{"compound": "a 5-layer stack of WSe2 in AbA BcB AbA BaB CbC stacking", "system": "sites lettered from the bottom, anions in capitals", "method": "DFT-LDA", "remark": "not checked against measurements", "VBM relative to the vacuum level above [eV]": -4.979, "conduction-band minimum (CBM) measured from the upper-surface vacuum level [eV]": -4.026}
{"compound": "a stack of MoSe2, WSe2 and MoSe2 (bottom to top) in AbA BaB AbA stacking", "system": "sites lettered from the bottom, anions in capitals, strained to a common lattice", "method": "rev-vdW-DF2", "remark": "not checked against measurements", "VBM relative to the vacuum level above [eV]": -5.211, "conduction-band minimum (CBM) measured from the upper-surface vacuum level [eV]": -4.186}
{"compound": "two-quintuple-layer α-In2Se3 slab with stacking sequence AcBbA-BcCaB and both tetrahedral sides adjoining the van der Waals gap", "system": "8 GPa out-of-plane compression, bottom-to-top site notation, anions capitalized", "method": "DFT-LDA", "remark": "not checked against measurements; a layer's own planes slip at some shifts, so it may keep its form only by symmetry; the stacking is a saddle in r2SCAN+rVV10 once the layers' own planes may shear", "VBM relative to the vacuum level above [eV]": -6.621, "conduction-band minimum (CBM) measured from the upper-surface vacuum level [eV]": -6.051}
{"compound": "a bilayer of PtSSe (S-Pt-Se from the bottom) on H-MoTe2 in AbA BcA stacking", "system": "sites lettered from the bottom, anions in capitals, strained to a common lattice", "method": "HSE06 on r2SCAN+rVV10 geometries", "remark": "not checked against measurements", "valence band maximum at the K point with respect to the top-surface vacuum level [eV]": -4.850, "VBM weight on layer 1 from the bottom [%]": 100, "VBM weight on layer 2 from the bottom [%]": 0.00, "conduction band edge Ec at 0.77 of the Γ–K distance from the zone center, relative to the vacuum level on the upper side [eV]": -3.884, "fraction of the CBM probability density in layer 1 from the bottom [%]": 9, "fraction of the CBM probability density in layer 2 from the bottom [%]": 91}